With PBEsol, we obtain for In3Bi3S8 (space group R-3m) a density of states within about 0.4 eV of the Fermi energy of 0.235 states/eV per atom.
With PBEsol, we obtain for Ti2Sn (space group Cmcm) a density of states within about 0.4 eV of the Fermi energy of 1.091 states/eV per atom.
With PBEsol, we obtain for TaMo15Ga8C8 (space group P3m1) a density of states within about 0.4 eV of the Fermi energy of 0.573 states/eV per atom.
With vdW-DF-cx, we obtain for La substituting for Ta in 1T-TaS2 (space group P-3m1) (1 in 9) a density of states within about 0.4 eV of the Fermi energy of 0.462 states/eV per atom.